amorphous phase of InGaZnO4 (3 K/ps quench), O atom (bonded to 3 Ga at 1.90 to 1.92 Å), defect-free, quenched sample 2 by r2SCAN (remark: such values missed their lab check; a learned potential made the glass) => quadrupole coupling C_Q of ¹⁷O 6.29 MHz, field-gradient asymmetry η 0.48